Simulation summary

When the wet-chemical oxidation of the Ge-Si bond in SiGe (GeH(SiH₃)₂-SiH₃ cluster) by F⁻-containing aqueous H₂O₂ (stepwise oxidation by 1 molar preassociated etchant with 3 added explicit waters) is calculated with ωB97M-V/C-PCM//B3LYP-D4 (remark: this method missed its lab check; the change with temperature is unreliable; ωB97M-V's barriers for Ge and SiGe are far above those from measured etch rates), the common logarithm of the transition-state theory (TST) rate per bond per second with 1 molar pre-associated etchant at 80 °C is -2.5.